Calculated properties

K2Pt(CO3)2 in C2/m, monoclinic / r2SCAN / volume: 14.2 Å³ per atom
NiSc6Se5 in C2/m, monoclinic / r2SCAN / field gradient Vzz (Ni): -0.88 ×10²¹ V/m² / field gradient's asymmetry (Ni): 0.59 / quadrupole coupling size (Ni): 3.43 MHz / highest NQR line (Ni): 1.82 MHz
Na3Pa2TaN6 in C2/m / r2SCAN / distance to the next valence band: 0.02 eV
Sc7C2Cl10 in C2/m / r2SCAN / net moment: 0.00 μB per atom
BaSnSb in P-6m2, hexagonal / r²SCAN+rVV10 / states at Fermi level with spin-orbit coupling: 0.45 per eV per atom
Mg2Pd3Bi2 in R3m / r2SCAN / states at Fermi level with spin-orbit coupling: 0.39 per eV per atom
Ti2RuZn in P4/mmm / r2SCAN / elastic constant (C11): 308 GPa / elastic constant (C12): 102 GPa / elastic constant (C13): 124 GPa / elastic constant (C33): 211 GPa / elastic constant (C44): 89.8 GPa / elastic constant (C66): 102 GPa
ScZr4Zn in P4/mmm, tetragonal / r2SCAN / reflectance (450 nm): 51 % / reflectance (550 nm): 56 % / reflectance (633 nm): 56 % / reflectance (650 nm): 56 %